DFT results

At the r2SCAN+rVV10 level, Bi6WO12 (space group R-3) shows a shear elastic modulus of 28 GPa and a Young modulus of 75 GPa.

At the RPA, on RPBE's structures level, Pd3Se2(10-11) surface (space group R32, no. 155) (sites: 1) shows a ΔE_C* (RPA) of 3.12 eV.

At the r2SCAN+rVV10 level, MoGa31Sb8As24 (space group Cm, no. 8) shows a magnetic moment per atom of 0.00 Bohr magnetons per atom.

At the G0W0 with spin-orbit coupling level, chalcopyrite BeSiAs2 (space group I-42d, no. 122) shows a calculated bandgap of 1.82 eV.